Calculated properties

## SrAg2ZnGa [#44]
r2SCAN results
states at the Fermi level: 0.40 per eV per atom

## Hf2Ta3Si4 [#14]
r2SCAN results
plasma frequency: 3.28 eV
rms Fermi velocity: 4.86 ×10⁵ m/s
resistivity times mean free path: 23.4 ×10⁻¹⁶ Ω m²
lowest plasma frequency: 2.92 eV
highest plasma frequency: 3.65 eV
resistivity times mean free path along best axis: 19.4 ×10⁻¹⁶ Ω m²

## Pr2WN4 [#70]
r2SCAN results
electron density of states mass: 0.37 m_e
effective density of conduction states at 300 K: 5.7e+18 per cm³
distance to the next conduction band: 1.37 eV
hole mass: 1.4 m_e
hole density of states mass: 2.2 m_e
effective density of valence states at 300 K: 8e+19 per cm³

## Ba3MnTi2O9 [#186]
r2SCAN+U results
gap slope with pressure: 27.5 meV/GPa
theoretical gap slope with log volume: -3.65 eV
theoretical least direct gap slope with log volume: -3.14 eV
log moment slope with log volume: 0.46
hydrostatic bulk modulus: 133 GPa

## Sr3Zn3Al2 [#63]
r2SCAN results
volume: 26.0 Å³/atom

## Ti2FeIr2CuAl2 [#115]
r2SCAN results
sizes of spin moments (with spin-orbit coupling, Fe): 1.77 μB

## DyZnGa [#194]
r2SCAN results
states at the Fermi level per eV per atom of its element (Dy 5d): 0.81
states at the Fermi level per eV per atom of its element (Zn 3d): 0.017
states at the Fermi level per eV per atom of its element (Ga 4s): 0.006
states at the Fermi level per eV per atom of its element (Ga 4p): 0.23

## 6H-perovskite Ba3GdRu2O9
r2SCAN shifted to the HSE06 gap results
refractive index at 589 nm (across c): 2.29
refractive index at 589 nm (along c): 3.03